## gas-phase dissociative ionization e⁻ + Sb(iPr)Cl2 → Sb(iPr)Cl + Cl⁺ + 2 e⁻
CCSD(T)//ωB97X-D3(BJ) results
remark: not checked against measurements
thermochemical threshold E_th(0 K): 16.36 eV

## PdIn (space group No. 221), r²SCAN geometry
HSE06 + Boltzmann transport with a constant mean free path results
remark: the same calculation in r2SCAN missed its lab check
ordinary low-field Hall coefficient R_H at 295 K (negative for electrons): 0.670 ×10⁻¹⁰ m³/C

## an isolated pair of neutral Li and Cd atoms, lowest electronic state found, spin-unrestricted
scalar-relativistic Hartree-Fock results
remark: unlike r2SCAN's
net number of unpaired spins at a separation of 0.25 Å: 3
net number of unpaired spins at a separation of 0.5 Å: 3
net number of unpaired spins at a separation of 0.6 Å: 3
net number of unpaired spins at a separation of 0.7 Å: 3
net number of unpaired spins at a separation of 0.8 Å: 3

## a-SiO₂ (normal density, bond-switching model), one N2 molecule, static geometry at the minimum-energy site of one simulation cell, centre 3.24 Å from the closest atom of the guest-free glass, closest contact N···O = 3.15 Å
r²SCAN+rVV10 results
remark: the glass is a bond-switching model
largest harmonic wavenumber of the guest species with the host immobilized: 2490 1/cm
2nd highest guest harmonic frequency in the frozen-host approximation: 90 1/cm
3rd highest guest harmonic frequency in the frozen-host approximation: 80 1/cm
4th highest harmonic frequency of the guest (host atoms fixed): 60 1/cm
5th highest harmonic frequency of the guest (host atoms fixed): 40 1/cm
6th highest harmonic frequency of the guest (host atoms fixed): 40 1/cm

## elementary step B2_ads → 2 B_ads at the Si-terminated NiSi₂(111) surface
optB88-vdW//rev-vdW-DF2 results
remark: the same calculation in rev-vdW-DF2 missed its lab check
reaction barrier measured from the adsorbed reactant: 1.68 eV

## Cd + Cs system (two neutral atoms in free space), pair potential normalized to the Coulomb repulsion of the bare nuclei, lowest electronic state obtained
scalar-relativistic r²SCAN results
remark: not checked against measurements
screening function of the repulsive pair potential at 0.35 Å: 0.0879
screening function of the repulsive pair potential at 0.4 Å: 0.0702
screening function of the repulsive pair potential at 0.45 Å: 0.0572
screening function of the repulsive pair potential at 0.5 Å: 0.0470
screening function of the repulsive pair potential at 0.6 Å: 0.0317
screening function of the repulsive pair potential at 0.7 Å: 0.0217

## InGaZnO₄ in the amorphous phase, O atom (bonded to 1 In and 2 Ga at 1.85 to 2.16 Å), non-defective cell, melt-quench realization 1
LAK on r²SCAN geometries results
remark: such values missed their lab check; a learned potential made the glass
¹⁷O quadrupole coupling C_Q (eQV_zz/h): 4.93 MHz

## adsorbed Mo(OH)Cl₄ + adsorbed H → adsorbed MoCl₄ + adsorbed H₂O on Si-terminated Mo₃Si(110)
harmonic transition-state theory on r²SCAN+rVV10//rev-vdW-DF2 results
remark: the same calculation in rev-vdW-DF2 missed its lab check on barriers; only an estimate, as no saddle converged; further bonds break past the saddle
log₁₀(k_1/s⁻¹), forward step, per site with θ = 1 for each adsorbed reactant, T = 200 °C: -1.3
log₁₀(k_1/s⁻¹), forward step, per site with θ = 1 for each adsorbed reactant, T = 300 °C: 1.4
log₁₀(k_1/s⁻¹), forward step, per site with θ = 1 for each adsorbed reactant, T = 400 °C: 3.2
log10 of the reverse rate constant in s⁻¹ at 300 °C, per site at unit coverages: 4.3